Computed values

tetragonal La₆MnZnN₂ (No. 139) ((110) biaxial strain, ε = +2.4%) was studied in DFT-HSE06 (remark: doubtful), where its E(ε) − E(0) equals 7.998 meV/atom and its half-trace of the in-plane stress tensor (compression negative) equals 1.959 GPa.
ScRhZn4 (F-43m) was studied in DFT (LDA), where its birefringence (n_e − n_o) equals 0.000.
Within DFT-PBEsol, orthorhombic La₂PtAgZn₄ (No. 38) is found to have a cell volume per atom of 19.5 Å3/atom.
tetragonal GaAl₅P₆ (No. 115) (under 2 GPa) was studied in DFT-r2SCAN (remark: without LO-TO splitting), where its highest-frequency Γ mode without LO–TO splitting equals 502 cm⁻¹.
trigonal TiMoSSe₃ (No. 156) was studied in r²SCAN+D3(BJ), where its lattice parameter along the a axis equals 3.351 Å, its c-axis length equals 12.65 Å, its calculated density equals 5.573 g/cm3, its mean distance to the closest neighbouring atom equals 2.497 Å, its minimum first-shell distance around Se equals 2.534 Å and its longest Se–neighbour distance in the first coordination sphere equals 2.561 Å.
Within PET-MAD-S 1.6 (machine-learned potential), AgSbSn2 (P4/mmm) (remark: doubtful: it relaxed to a cell whose proportions differ from the given one's by over 8%) is found to have a cell volume per atom of 24.6 Å3/atom.
Na2MoF5 (P4/mmm) was studied in evGW0@r²SCAN (remark: not the ground state), where its calculated bandgap equals 4.62 eV.
tetragonal YSc₂GaC (No. 123) was studied in vdW-DF2 (remark: doubtful: it includes the strain energy of another functional's geometry), where its formation energy per atom equals -0.61 eV per atom.
Within DFT-r2SCAN, monoclinic Sr₂Ca₄P₃At₃ (No. 12) is found to have a calculated density of 4.478 g/cm3, a mean distance to the closest neighbouring atom of 3.039 Å, a lattice parameter along the a axis of 7.643 Å, a unit cell dimension b of 13.23 Å, a c-axis length of 8.187 Å and a β (conventional cell) of 108.6 deg.
Within DFT-r2SCAN, tetragonal BaMg₂PtAu (No. 107) is found to have a cell volume per atom of 23.9 Å3/atom.
monoclinic NaLiCdO₂ (No. 12) ((001) biaxial strain, ε = +0.75%) was studied in MACE-MPA-0 (machine-learned potential), where its cell volume per atom equals 14.0 Å3/atom.
Within DFT-r2SCAN, monoclinic MgCdZn₂TeS₃ (No. 8) is found to have a cell volume per atom of 23.9 Å3/atom.
tetragonal MoNiSi₂ (No. 129) was studied in PET-OMat-S (machine-learned potential), where its elastic stiffness constant C44 equals 113.7 GPa, its Voigt-Reuss-Hill Poisson ratio ν_VRH equals 0.288, its longitudinal wave speed c_L in a polycrystal equals 6.765 km s⁻¹, its transverse elastic wave velocity in the polycrystal equals 3.690 km s⁻¹ and its Debye temperature Θ_D from the average sound velocity equals 519.1 K.
monoclinic CaY₄Se₇ (No. 8) was studied in revPBE0, where its calculated minimum vertical band gap equals 2.691 eV.
orthorhombic aluminum arsenate (AlAsO₄) (No. 65) was studied in DFT-HSE06, where its calculated minimum vertical band gap equals 3.526 eV and its harmonic mean of the directional hole effective masses equals 1.255 m_e.
Within DFT-PBEsol, triclinic Ba₂IrBiO₆ (No. 2) is found to have a net magnetization of 0.20 μB per atom.
Within DFT-r2SCAN, orthorhombic AgAl (No. 63) (in the unit cell of AgSn) is found to have a mean distance to the closest neighbouring atom of 2.732 Å and a mean Al-site bond distance (CN = 7) of 3.016 Å.
tetragonal zinc titanium nitride (ZnTiN₂) (No. 122) (in the unit cell of ZnHfN₂) was studied in optB88-vdW, where its calculated bandgap equals 1.63 eV.
Within DFT (LDA), CaYPt2 (P4/mmm) is found to have a lowest zone-center optical phonon frequency (negative if imaginary) of 78.59 cm⁻¹.
Within DFT-r2SCAN, Li2SnGeSe3S (Cm) (-1.6% biaxial strain in the (100) plane) is found to have a total (electronic + ionic) dielectric constant of 20.0.
monoclinic GaCl₂Br (No. 12) (under 6 GPa) was studied in PBEsol+D3(BJ), where its cell volume per atom equals 22.3 Å3/atom.
monoclinic cesium hydrosulfide (CsHS) (No. 11) (in the unit cell of CsHSe) was studied in r²SCAN0, where its calculated minimum vertical band gap equals 4.983 eV.
tetragonal TaHfMoRh (No. 99) was studied in DFT-PBEsol, where its average DOS within approximately ±0.2 eV of the Fermi level equals 0.530 states/eV per atom, its Voigt–Reuss–Hill shear modulus equals 74.59 GPa, its Young's modulus E in the Hill approximation equals 200.6 GPa, its elastic stiffness constant C11 equals 333.5 GPa, its elastic stiffness constant C12 equals 178.8 GPa and its elastic stiffness constant C13 equals 139.9 GPa.
tetragonal CaPbMo₂O₈ (No. 82) was studied in PET-OMAD-S (machine-learned potential), where its transverse elastic wave velocity in the polycrystal equals 2.311 km s⁻¹ and its Debye temperature Θ_D from the average sound velocity equals 321.4 K.
Within AM05, triclinic Mg₂Zn₄Se₄STe (No. 1) (remark: doubtful: it includes the strain energy of another functional's geometry) is found to have a formation energy per atom of -0.80 eV per atom.
Within DFT-HSE06, tetragonal CoPt₂Fe₂ (No. 107) is found to have a net magnetization of 1.87 μB per atom.
rhombohedral Ca₃MoO₆ (No. 148) was studied in HSE06+BSE, where its E_b (lowest direct exciton) equals 1.650 eV and its E_opt (first bright exciton) equals 3.061 eV.
V2MnRu3 (P4/mmm) was studied in MGGAC (remark: not the ground state), where its net magnetization equals 0.77 μB per atom.
Within DFT-PBEsol, rhombohedral LiIrAs₂O₆ (No. 146) (remark: doubtful: two programs disagree under PBEsol) is found to have a harmonic mean of the directional hole effective masses of 2.057 m_e.
rhombohedral SnCd₂Zn₂Te₅ (No. 160) was studied in PBEsol+U, where its calculated bandgap equals 0.62 eV.
Within Stillinger-Weber (force field), trigonal CdZnSSe (No. 156) ((0001) biaxial strain, ε = -1.6%) (remark: without LO-TO splitting) is found to have a highest-frequency Γ mode without LO–TO splitting of 432 cm⁻¹.
Within DFT-HSE06, hexagonal Eu₂PdCuP₂ (No. 187) (remark: without LO-TO splitting) is found to have a highest-frequency Γ mode without LO–TO splitting of 317 cm⁻¹.